r²SCAN+rVV10 with HSE06 band edges run on WMoSe4 (space group P-6m2), Se vacancy, site 2g at 0 0 0.37, in the growth that favours it most finished: defect formation energy with EF halfway between the VBM and CBM = 2.16 eV
r²SCAN with HSE06 band edges run on O1 S2 Y2 (space group P21/c), chromium atom occupying an yttrium lattice site, site 4e at 0.36 0.55 0.25, in the growth that favours it most (remark: further charges may be stable) finished: E_f(q = -2, EF = E_VBM) = 6.96 eV